Calculated properties

- Pd2Au3Sn8 (P2/m): r²SCAN mean Bader charge on palladium atoms -0.73 e, mean Bader charge on gold atoms -0.90 e, mean Bader charge on tin atoms 0.52 e
- BaMg2Ag4Al (R-3m): r²SCAN ε2 at 3 eV excluding the intraband (Drude) term 5.8, ε2 at 5 eV excluding the intraband (Drude) term 2.5